Calculated properties

| Compound | System | Theory | Calculated largest gap near E_F [eV] | Calculated energy gap between occupied and unoccupied states [eV] | experimental value |
|---|---|---|---|---|---|
| C40 CrSi2 | chlorine replacing silicon (Cl_Si), substituted fraction x = 1/18 | r²SCAN | 0.249 | 0.249 | undoped CrSi2 (P6222): band gap 0.34 eV (300 K, bulk sample) |